Computed values

At the HSE06+D3 level, C22F14 (space group C2/m) shows a lowest optical phonon frequency at Γ (imaginary shown as negative) of 20.02 1/cm.
According to PET-MAD-S 1.6 (machine-learned potential), Hf6ZnBi2 (space group P-62m, #189) has a lowest optical phonon frequency at Γ (imaginary shown as negative) of 70.18 1/cm.
According to HSE06, NbV3 (space group P4/nmm) has a lowest optical phonon frequency at Γ (imaginary shown as negative) of -57.51 1/cm.
According to SevenNet-l3i5 (machine-learned potential), Mn2Pd5Co (space group P3m1, #156) has a lowest optical phonon frequency at Γ (imaginary shown as negative) of 28.85 1/cm.
At the CAM-B3LYP level, Mg6TiO8 (space group Fm-3m, #225) (uniaxial strain ε = +1% along [001]) shows a lowest optical phonon frequency at Γ (imaginary shown as negative) of 185.0 1/cm.
At the r2SCAN+rVV10 level, Si2H2Cl4 (space group P2_1/c, #14) shows a lowest optical phonon frequency at Γ (imaginary shown as negative) of 32.45 1/cm.
According to GFN1-xTB (tight binding), 4H-germanium (+4.5% [0001]/[11-20] shear strain) has a lowest optical phonon frequency at Γ (imaginary shown as negative) of 41.56 1/cm.
At the SevenNet-l3i5 (machine-learned potential) level, V3NbRu2 (space group P4/mmm, #123) shows a lowest optical phonon frequency at Γ (imaginary shown as negative) of 81.27 1/cm.
According to SevenNet-0 (machine-learned potential), TiCo2PtSi4 (space group Pm, #6) has a lowest optical phonon frequency at Γ (imaginary shown as negative) of 90.35 1/cm.
At the LDA level, bromoform (CHBr3) (space group P6_3, #173) (at a pressure of 4.5 GPa) shows a lowest optical phonon frequency at Γ (imaginary shown as negative) of 63.23 1/cm.
At the HSEsol level, MgHfNi4 (space group F-43m, #216) shows a lowest optical phonon frequency at Γ (imaginary shown as negative) of 98.56 1/cm.
At the PBEsol level, Ti2PtPdGa2 (space group P-6m2, #187) shows a lowest optical phonon frequency at Γ (imaginary shown as negative) of 81.35 1/cm.
According to PET-OMat-S+D3(BJ) (machine-learned potential), C13H12N2O2 (space group P-1) (at 3 GPa) has a lowest optical phonon frequency at Γ (imaginary shown as negative) of 56.31 1/cm.
At the rVV10 level, C18H16N2O4 (space group P-1, #2) (at a pressure of 1.5 GPa) shows a lowest optical phonon frequency at Γ (imaginary shown as negative) of 70.00 1/cm.
At the MACE-MPA-0 (machine-learned potential) level, Sc2FeAlC (space group P4/mmm, #123) shows a lowest optical phonon frequency at Γ (imaginary shown as negative) of 76.61 1/cm.
According to PBEsol, LaPtAl (space group C2/m, #12) has a lowest optical phonon frequency at Γ (imaginary shown as negative) of 69.79 1/cm.